First-principles data

Calculations on a defect pair of substitutional aluminum on the hafnium site and substitutional magnesium on the hafnium site in baddeleyite-type hafnia with HSE06 (remark: the host may rearrange around Al_Hf–Mg_Hf(0)) yield a magnetic moment (q = 0) of 1 μ_B. With HSE06, we obtain for a defect pair of substitutional iron on the gallium site and substitutional indium on the gallium site in monoclinic gallium(III) oxide (remark: another spin is within 0.1 eV) a magnetic moment (q = +1) of 4 μ_B. With HSE06, we obtain for Hf on Al's site next to a vacancy of Al in theta-Al2O3 (space group C2/m) a magnetic moment (q = -1) of 1 μ_B and a magnetic moment (q = -2) of 0 μ_B. Calculations on a defect pair of substitutional iron on the gallium site and a missing gallium atom in wurtzite gallium nitride (space group P63mc, #186) with HSE06 (remark: another spin is within 0.1 eV) yield a magnetic moment (q = +1) of 3 μ_B, a magnetic moment (q = 0) of 2 μ_B, a magnetic moment (q = -1) of 3 μ_B and a magnetic moment (q = -2) of 6 μ_B. With HSE06, we obtain for Ti on Zr's site next to interstitial F in monoclinic ZrO2 (space group P21/c) (remark: Ti_Zr–F_i can rearrange into a lower defect) a magnetic moment (q = -1) of 0 μ_B and a magnetic moment (q = -2) of 1 μ_B. With HSE06, we obtain for a defect pair of substitutional beryllium on the silicon site and substitutional vanadium on the silicon site in 4H-silicon carbide a magnetic moment (q = 0) of 1 μ_B, a magnetic moment (q = -1) of 0 μ_B and a magnetic moment (q = -2) of 1 μ_B. Calculations on a defect pair of substitutional strontium on the hafnium site and substitutional strontium on the hafnium site in monoclinic ordered Hf0.5Zr0.5O2 (space group Pc, #7) (compositionally ordered alloy) with HSE06 (remark: Sr_Hf–Sr_Hf(-4) can rearrange into a lower defect) yield a magnetic moment (q = -4) of 0 μ_B. With HSE06, we obtain for a defect pair of substitutional hafnium on the silicon site and interstitial sodium in low quartz (silica) (remark: the host may rearrange around Hf_Si–Na_i(-1)) a magnetic moment (q = -1) of 0 μ_B. Calculations on substitutional yttrium on the germanium site in alpha-quartz germania (space group P3121, #152) with HSE06 (remark: Y_Ge can rearrange into a lower defect) yield a magnetic moment (q = 0) of 1 μ_B and a magnetic moment (q = -1) of 0 μ_B.